DFT results

crystal  space group  system  functional  remark  isotropic ⁹¹Zr hyperfine coupling a [MHz]
HfZrO4  Pc  Al on Zr's site next to Sc on Hf's site, polar orthorhombic phase, Hf and Zr in alternate (001) planes, charge -1, spin 1/2, about C1 symmetry, nucleus: Zr with 7 O at 2.03 to 2.31 Å, 4.72 Å from the atom with the most spin  r²SCAN on HSE06 geometries  this charge is never the stable one; the isotropic part is numerically unsure by about 3 MHz; the isotropic part lacks core polarization; in a test radical the isotropic part was over 25% off the all-electron value  -2.94